We ran r²SCAN+SOC on Ca substituting for La in La2Ru2CGe2 in C2/m (1 in 8) (remark: doubtful: it includes the strain energy of another functional's geometry) and found that its energy of substitution is 0.71 eV.

We ran PET-OMat-S (machine-learned potential) on YSc2Ir3 in P4/mmm, #123 and found that its lowest zone-centre optic mode frequency (negative when imaginary) is 74.28 cm^-1.

When the ordered Mg0.5Hg0.5S (010) surface in Cm, #8 (10.3 Å thick film) is calculated with DFT-HSE06, the computed minimum vertical band gap is 2.640 eV.

When a neutral In vacancy in Zr3Co2In3 in P31m (24-atom cell) is calculated with DFT-HSE06, the D(E) averaged from about 0.4 eV below to about 0.4 eV above EF is 0.430 states/eV per atom.

We ran r²SCANh on ZrPtS3Se in P3m1, #156 and found that its computed max. energy gap near EF is 0.960 eV and its computed E_LUMO − E_HOMO is 0.960 eV.

We ran DFT-r2SCAN on Sr4Sn4O11 in Pm, #6 and found that its computed max. energy gap near EF is 0.841 eV and its computed E_LUMO − E_HOMO is 0.301 eV.

When Bi substituting for Mo (site 2 of 3) in WMo3S7Te in Pm (1 in 12) is calculated with N12 (remark: doubtful: it includes the strain energy of another functional's geometry), the energy of substitution is 6.03 eV.

When the La4CoBi2 (100) surface in I4/mmm, #139 (7.4 Å thick film) is calculated with DFT-PBEsol, the vacuum work function is 3.05 eV.

We ran PBEsol+DMFT on SrCoZnP in P4/nmm and found that its computed E_gap is 0.00 eV.

When A-type Y2O3 is calculated with DFT-PBEsol, the computed E_gap is 4.13 eV. In the lab, Y2O3 (cubic, Ia-3) shows a band gap of 5.6 eV.

We ran DFT-r2SCAN on a (100)-oriented film of SrZn2As2 (thickness t ≈ 8 Å (ordered-cell indices), Sb substitution at the outermost As sites) and found that its D(E) averaged from about 0.2 eV below to about 0.2 eV above EF is 0.308 states/eV per atom.

When Hf6CrPb2 in P-62m is calculated with DFT-PBEsol, the volume per atom is 21.0 Å³ per atom.

We ran DFT-HSE06 on a neutral N vacancy (site 2 of 3) in Ga2NP in Cm (24-atom cell, from the pure elements) (remark: doubtful: it includes the strain energy of another functional's geometry) and found that its defect formation enthalpy ΔHf is 2.41 eV.

When Nb3Te in Pm-3n is calculated with HISS, the D(E) averaged from about 0.4 eV below to about 0.4 eV above EF is 0.390 states/eV per atom.

We ran PET-OMAD-S (machine-learned potential) on ZrW6B7 in C2/c, #15 (distant dopant pair) and found that its E_int of the pair (< 0 for attraction) is 0.007 eV.

We ran OFR2 on BaPdSbO6 in P312, #149 and found that its D(E) averaged from about 0.2 eV below to about 0.2 eV above EF is 0.836 states/eV per atom.